Simulation summary

At the r2SCAN level, MgHfB4 [Immm, No. 71] shows a volume of 9.8 Å³/atom.